When the reaction Mo(cht)(CO)2* + H2 → Mo(cht)(CO)(H2)* + CO (with further changes of bonds) on a-HfO$_2$:OH (6.7 per nm²) with Mo(cht)(CO)$_2$* from the Mo(cht)(CO)$_3$ → Mo(cht)(CO)$_2$* + CO step (A = 1.19 nm², P = 10 Pa) is calculated with transition-state theory on HSE06-D3(BJ)//r2SCAN+rVV10 (remark: not checked against measurements; a higher saddle may lie on the way; a lower path may exist; one patch of a glass that a learned potential made; the precursor's own reaction is doubtful; the reference surface relaxed to a lower form; the surface rearranged as it relaxed; with estimated vibrations), the log10 of the rate constant of the reaction from the adsorbed state in s⁻¹ (250 °C) is -13.0.
When the reaction [C4H11O3Si]H* + Hf(NMe2)4 → [C4H11O3Si]Hf(NMe2)3* + HNMe2 (Hf(NMe2)4 = tetrakis(dimethylamido)hafnium) at a full inhibitor layer of butyltrihydroxysilane (bound by Si(nBu)(OH)3 → SiC4H11O3* + ½ H2; 5.4 per nm²) on Cu (111), bare (A = 1.48 nm², P = 10 Pa) is calculated with transition-state theory on optB88-vdW//r2SCAN+rVV10 (remark: not checked against measurements; from a constrained structure, not a true saddle; the reference layer relaxed to a lower form; with estimated vibrations), the log10 of the rate constant of the reaction from the adsorbed state in s⁻¹ (250 °C) is -34.3.
We ran transition-state theory on rev-vdW-DF2//r2SCAN+rVV10 on the reaction Ru(dmbd)(CO)2* + H2 → Ru(dmbd)(CO)(H2)* + CO on Si(100)-(2×1), with one H on each dimer atom, carrying the product of Ru(dmbd)(CO)3 → Ru(dmbd)(CO)2* + CO (A = 1.18 nm², P = 10 Pa) (remark: not checked against measurements; other bonds change too) and found that its log10 of the rate constant of the reaction from the adsorbed state in s⁻¹ (250 °C) is -6.7.
When the reaction Mo(CO)6 → Mo(CO)5* + CO* at a full inhibitor layer of butylphosphonic acid (bound by BuPO3H2 → PC4H10O3* + ½ H2; 5.6 per nm²), less one molecule per cell, on bare TiN(100) (1.78 nm² cell, gas at 10 Pa) is calculated with transition-state theory on rev-vdW-DF2//r2SCAN+rVV10 (remark: not checked against measurements; a surface atom is drawn up, over an unknown barrier; from a constrained structure, not a true saddle; its electronic state is in doubt; with estimated vibrations), the log10 of the rate constant of the reaction from the adsorbed state in s⁻¹ (250 °C) is -49.4.
We ran transition-state theory on rev-vdW-DF2//r2SCAN+rVV10 on the reaction [C6H13S]* + Ru(EtCp)2 → EtCp* + [C6H13S]Ru(EtCp) (Ru(EtCp)2 = bis(ethylcyclopentadienyl)ruthenium) at a full inhibitor layer of hexanethiol (bound by HexSH → C6H13S* + ½ H2; 5.7 per nm²), less one molecule per cell, on Ru (0001), bare (A = 1.57 nm², P = 10 Pa) (remark: not checked against measurements; an inhibitor lifts off the surface, over an unknown barrier; from a constrained structure, not a true saddle; includes a rearrangement of the surface; the top may be a constrained point on the way into the layer; with estimated vibrations) and found that its log10 of the rate constant of the reaction from the adsorbed state in s⁻¹ (250 °C) is -21.5.
We ran transition-state theory on HSE06-D3(BJ)//r2SCAN+rVV10 on the reaction SiMe2(NMe2)2 → SiMe2(NMe2)* + NMe2* (with one of the surface's OH pulled off it and onto the Si in the product's settled form, so that the unit has no bond to the surface; SiMe2(NMe2)2 = bis(dimethylamino)dimethylsilane) on amorphous Al$_2$O$_3$ with 7.2 OH/nm² (A = 1.11 nm², P = 10 Pa) (remark: r2SCAN+rVV10 missed its lab check on sticking probabilities; one patch of a glass that a learned potential made; other bonds change too; the saddle covers only part of the step; the slab has a lower form; with estimated vibrations) and found that its log10 of the rate constant of the reaction from the adsorbed state in s⁻¹ (250 °C) is -4.6.
When the reaction RuO4 → RuO4 (which only trades O with the surface, and is left with no bond to it) on SiO$_2$(101) (α-cristobalite, 4.9 surface Cl/nm²) (A = 1.63 nm², P = 10 Pa) is calculated with transition-state theory on HSE06-D3(BJ)//r2SCAN+rVV10 (remark: r2SCAN+rVV10 missed its lab check on sticking probabilities; its electronic state is in doubt; with estimated vibrations), the log10 of the rate constant of the reaction from the adsorbed state in s⁻¹ (250 °C) is -16.6.
When the reaction HfCpCl3 → Hf(C5H5)Cl2* + Cl* (HfCpCl3 = trichloro(cyclopentadienyl)hafnium) on model ruthenium native oxide, disordered RuO$_2$ on Ru(0001), OH density 3.8 per nm² (A = 1.57 nm², P = 10 Pa) is calculated with transition-state theory on rev-vdW-DF2//r2SCAN+rVV10 (remark: this method missed its lab check on sticking probabilities; a structure isn't fully relaxed; an unconfirmed saddle; includes a change of the surface's moments; its electronic state is in doubt; one patch of a glass that a learned potential made; with estimated vibrations), the log10 of the rate constant of the reaction from the adsorbed state in s⁻¹ (250 °C) is 10.2.
When the reaction O-H* + RuO4 → O-RuO3(OH)* on hydroxylated hexagonal La2O3(0001), with 10.0 OH per nm² (1.20 nm² cell, gas at 10 Pa) is calculated with transition-state theory on HSE06-D3(BJ)//r2SCAN+rVV10 (remark: r2SCAN+rVV10 missed its lab check on sticking probabilities; an electron probably moves on adsorption; its electronic state is in doubt; the slab has a lower form; the surface has many forms, and lower ones may exist; with estimated vibrations), the log10 of the rate constant of the reaction from the adsorbed state in s⁻¹ (250 °C) is 5.4.
When the reaction C5H13O3Si* + H2O → C5H14O3Si + OH* at a full inhibitor layer of trimethoxy(propyl)silane (bound by Si(nPr)(OMe)3 + H* → SiC5H13O2* + CH4O; 2.0 per nm²) on a-WO$_3$ with 4.1 OH/nm² (W native oxide model) (A = 1.46 nm², P = 10 Pa) is calculated with transition-state theory on optB88-vdW//r2SCAN+rVV10 (remark: r2SCAN+rVV10 missed its lab check on layers' densities and losses; a higher saddle may lie on the way; one patch of a glass that a learned potential made; with estimated vibrations), the log10 of the rate constant of the reaction from the adsorbed state in s⁻¹ (250 °C) is -2.1.
When the reaction Ru(CO)3(tmm·H)* + H2 → RuH(CO)3(tmm·H)* + H* (with that H on an atom that held the fragment) on amorphous MoO3 with 4.1 OH per nm² (a model of molybdenum's native oxide), carrying the product of O-H* + Ru(tmm)(CO)3 → O-Ru(CO)3(tmm·H)* (A = 1.46 nm², P = 10 Pa) is calculated with transition-state theory on HSE06-D3(BJ)//r2SCAN+rVV10 (remark: not checked against measurements; a lower path may exist; its electronic state is in doubt; one patch of a glass that a learned potential made; the path was followed in a higher electronic state; with estimated vibrations), the log10 of the rate constant of the reaction from the adsorbed state in s⁻¹ (250 °C) is -7.0.
When the reaction Ru(CO)3(chd·H)* + H2 → RuH(CO)3(chd·H)* + H* (with that H on an atom that held the fragment) on amorphous TiO2 with 4.1 OH per nm², carrying the product of O-H* + Ru(chd)(CO)3 → O-Ru(CO)3(chd·H)* (A = 1.46 nm², P = 10 Pa) is calculated with transition-state theory on rev-vdW-DF2//r2SCAN+rVV10 (remark: not checked against measurements; one patch of a glass that a learned potential made; the saddle may be that of another motion; with estimated vibrations), the log10 of the rate constant of the reaction from the adsorbed state in s⁻¹ (250 °C) is 0.4.